With PBEsol, we obtain for the point defect W_Mo⁰ in WMoGeSi₃ (Amm2) (simulation box of 36 atoms) an average outward displacement of the defect's nearest neighbors of 0.003 Å and a maximum atomic displacement in the host lattice of 0.007 Å.
With PBE+D3(BJ), we obtain for the point defect V_W⁰ (site 1 of 4) in W₄Se₇Te (Cm) (simulation box of 24 atoms) an average outward displacement of the defect's nearest neighbors of -0.013 Å and a maximum atomic displacement in the host lattice of 0.505 Å.
Calculations on the point defect V_W⁰ in cubic tungsten trioxide (simulation box of 32 atoms) with PBE yield an average outward displacement of the defect's nearest neighbors of 0.027 Å and a maximum atomic displacement in the host lattice of 0.027 Å.
Calculations on the point defect V_O⁰ (2-fold site) in zinc metasilicate (ZnSiO₃) (R32) (simulation box of 40 atoms) with PBE yield an average outward displacement of the defect's nearest neighbors of 0.192 Å and a maximum atomic displacement in the host lattice of 0.396 Å.
Calculations on a neutral S-on-Sn antisite in SnPt2S6 (P-3m1) (36-atom cell) with PBE+D3(BJ) yield an average outward displacement of the defect's nearest neighbors of -0.094 Å and a maximum atomic displacement in the host lattice of 0.095 Å.
Calculations on the point defect V_Yb⁰ in CrB-type YbSi (simulation box of 32 atoms) with r²SCAN yield an average outward displacement of the defect's nearest neighbors of 0.025 Å and a maximum atomic displacement in the host lattice of 0.096 Å.
With PBEsol, we obtain for the point defect V_O⁰ (site 2 of 2) in InGa₂AlO₆ (R3) (simulation box of 40 atoms) an average outward displacement of the defect's nearest neighbors of -0.047 Å and a maximum atomic displacement in the host lattice of 0.374 Å.
With r²SCAN, we obtain for the point defect V_Hf⁰ in HfNbCN (R3m) (simulation box of 28 atoms) an average outward displacement of the defect's nearest neighbors of 0.079 Å and a maximum atomic displacement in the host lattice of 0.178 Å.
With PBEsol, we obtain for the point defect V_K⁰ in KHgSb (P6₃/mmc) (simulation box of 24 atoms) an average outward displacement of the defect's nearest neighbors of -0.028 Å and a maximum atomic displacement in the host lattice of 0.088 Å.
Calculations on the point defect V_Ni⁰ in CrB-type nickel monoboride (simulation box of 24 atoms) with PBEsol yield an average outward displacement of the defect's nearest neighbors of -0.010 Å and a maximum atomic displacement in the host lattice of 0.083 Å.
With r²SCAN, we obtain for the point defect V_Sb⁰ (next to 3 Ga and 1 In) in InGaAlSb₃ (P3m1) (simulation box of 24 atoms) an average outward displacement of the defect's nearest neighbors of -0.281 Å and a maximum atomic displacement in the host lattice of 1.186 Å.
Calculations on the point defect V_Si⁰ (next to 3 Pd, 2 Pt, 5 Si and 3 Ti) in Ti₃Pt₂Pd₃Si₈ (Pm) (simulation box of 32 atoms) with PBEsol yield an average outward displacement of the defect's nearest neighbors of -0.049 Å and a maximum atomic displacement in the host lattice of 0.316 Å.
Calculations on a neutral Mo-on-S antisite in MoVS2Se2 (P-6m2) (24-atom cell) with rev-vdW-DF2 yield an average outward displacement of the defect's nearest neighbors of -0.180 Å and a maximum atomic displacement in the host lattice of 0.304 Å.
Calculations on the point defect V_Cl⁰ in CsKTeCl₆ (F4̄3m) (simulation box of 36 atoms) with PBE yield an average outward displacement of the defect's nearest neighbors of -0.305 Å and a maximum atomic displacement in the host lattice of 0.501 Å.
With PBEsol, we obtain for a neutral Ni vacancy in LuNi2Si2 (I4/mmm) (under -1% of biaxial strain in the (001) plane, 25-atom cell) an average outward displacement of the defect's nearest neighbors of -0.199 Å and a maximum atomic displacement in the host lattice of 0.200 Å.
Calculations on the point defect V_Lu⁰ in SrLuCuS₃ (Cmcm) (simulation box of 36 atoms) with PBEsol yield an average outward displacement of the defect's nearest neighbors of 0.074 Å and a maximum atomic displacement in the host lattice of 0.206 Å.